Calculated properties

GGA-PBEsol predicts that FeCuNi₂ [No. 10] has a theoretical band gap of 0.0 eV. GW (G0W0 from PBE) predicts that ferroelectric LiNbO₃ has a theoretical band gap of 5.0 eV. In the lab, it shows a band gap of 4.0 eV (trigonal). r²SCAN gives diamond-cubic Ge [Fd-3m] a theoretical band gap of 0.4 eV. GGA-PBEsol gives Cu₄O₂SeS [No. 4] (SL with (m, n) = (2, 2)) a theoretical band gap of 0.0 eV. GGA-PBEsol gives Cd₂ZnS₃ [No. 156] a theoretical band gap of 1.1 eV. GLLB-SC gives a 2D sheet of WS₂ a theoretical band gap of 2.6 eV. mBJ gives ordered Sn₀.₅Si₀.₅C [No. 115] a theoretical band gap of 1.9 eV. LDA predicts that In₂PBr [No. 31] has a theoretical band gap of 0.8 eV. LDA predicts that Ag has a theoretical band gap of 0.0 eV. Experimentally, it has a band gap of 0 eV (a metal, no gap). r²SCAN predicts that antiperovskite ZnCCo₃ has a theoretical band gap of 0.0 eV. GGA-PBE gives a sheet of PtSe2 (two layers, turned 180°, Se over a deeper Se) a theoretical band gap of 0.5 eV. GW (G0W0 from PBEsol) predicts that ordered Sn₀.₂₅Ge₀.₇₅Te₀.₅Se₀.₅ [No. 160] (SL with (m, n) = (2, 2)) has a theoretical band gap of 0.4 eV.